{"formula": "Sr2CoTaO6", "sg": "Fm-3m", "case": "(311) surface, no spin", "xc": "r2SCAN", "γ_surf [J m⁻²]": 1.61}
{"formula": "HfFeSb", "sg": "F-43m, #216", "xc": "r2SCAN", "average volume per atom [Å^3/atom]": 19.1}
{"formula": "ilmenite-type MgGeO3", "sg": "R-3, #148", "case": "Si incorporated on the Ge sublattice (SiGe)", "xc": "r2SCAN, against HSE06's band edges", "donor energy level below the bottom of the conduction band [eV]": 4.83, "ionisation energy of the defect's deepest level with respect to the closer band edge [eV]": 1.11}
{"formula": "ordered ZrFeGe0.5Si0.5", "sg": "Pmma, #51", "xc": "r2SCAN", "ΔEf [eV per atom]": -0.66}
{"formula": "ordered CdTe0.5Se0.25S0.25", "sg": "R3m, #160", "xc": "r2SCAN+rVV10", "average volume per atom [Å^3/atom]": 30.5}
{"formula": "PdAl3", "sg": "Cmcm, #63", "case": "(112) facet", "xc": "r2SCAN", "γ_surf [J m⁻²]": 1.05}
{"formula": "Hf2TiO6", "sg": "Pbcn, #60", "xc": "r2SCAN+U", "ΔEf [eV per atom]": -3.68}
{"formula": "TeSe3O", "sg": "P1, #1", "xc": "r2SCAN+D4", "density ρ [g/cm3]": 4.84, "E_hull (compound itself excluded from the hull) [meV per atom]": 109}
{"formula": "Ag5GaSi2O8", "sg": "P-4, #81", "xc": "r2SCAN", "ΔEf [eV per atom]": -1.49}
{"formula": "CsTi2W5Si14N28", "sg": "Pm, #6", "xc": "r2SCAN", "density ρ [g/cm3]": 4.84, "E_hull (compound itself excluded from the hull) [meV per atom]": 34, "atomization energy per atom [eV per atom]": 6.14, "DOS at EF [per eV per atom]": 0.11}
{"formula": "BaCuScTe3", "sg": "Cmcm, #63", "case": "(130) facet, against: TiO2", "xc": "band alignment (HSE06, as a correction to r2SCAN+rVV10)", "remark": "about 0.9 eV less on a face of like energy", "electron barrier height Φe from rutile-phase TiO2 at the lowest-energy face calculated with HSE06 [eV]": 1.68}
{"formula": "CsNb3O6", "sg": "R-3, #148", "xc": "r2SCAN+rVV10", "G [GPa]": 39, "E-modulus [GPa]": 102}
{"formula": "LaYCu6Ga4Rh4O24", "sg": "Fd-3, #203", "xc": "r2SCAN", "average volume per atom [Å^3/atom]": 10.0}
{"formula": "InAsSe3", "sg": "Cmc21", "xc": "r2SCAN+rVV10", "density ρ [g/cm3]": 5.72, "E_hull (compound itself excluded from the hull) [meV per atom]": 4, "atomization energy per atom [eV per atom]": 3.15}
{"formula": "ordered Mg0.5Cd0.5O", "sg": "R-3m, #166", "xc": "HSE06", "net spin moment [Bohr magnetons per atom]": 0.00}
{"formula": "ordered Mg0.25Cd0.75S", "sg": "Pmn2_1, #31", "xc": "r2SCAN+rVV10", "calculated energy band gap [eV]": 2.18}